crystal, symmetry, functional, result
In3PbNa3O8, "R-3m, #166", DFT (r2SCAN), me* in the ab plane 0.31 m0; effective electron mass in the c direction 0.43 m0
Pt14MnMo, "P4/mmm, #123", DFT (r2SCAN), mean atoms-in-molecules (AIM) basin volume for Mo 11.9 Å3; mean atoms-in-molecules (AIM) basin volume for Mn 9.4 Å3; mean atoms-in-molecules (AIM) basin volume for Pt 15.8 Å3